{"compound": "monoclinic BiCd₂SbI₄", "space_group": "P2/m, no. 10", "system": "temperature: 600, bands: hse06, carriers: electrons, doping: 19", "method": "r2SCAN's bands fitted to HSE06's (with spin-orbit coupling)", "band gap used in the calculation (HSE06 with spin-orbit coupling) [eV]": 0.52}
{"compound": "TiAuGa", "space_group": "F-43m", "system": "temperature: 300, bands: hse06, carriers: holes, doping: 19", "method": "r2SCAN's bands fitted to HSE06's (with spin-orbit coupling)", "band gap used in the calculation (HSE06 with spin-orbit coupling) [eV]": 0.90}
{"compound": "monoclinic ordered Hg₀.₂₅Cd₀.₇₅Sb₀.₇₅As₀.₅P₀.₇₅", "space_group": "P2₁, no. 4", "method": "r2SCAN's bands fitted to HSE06's (with spin-orbit coupling)", "band gap used in the calculation (HSE06 with spin-orbit coupling) [eV]": 1.30}
{"compound": "Ag3Cu8AuO6", "space_group": "C2/m", "method": "r2SCAN's bands fitted to HSE06's (with spin-orbit coupling)", "band gap used in the calculation (HSE06 with spin-orbit coupling) [eV]": 1.78}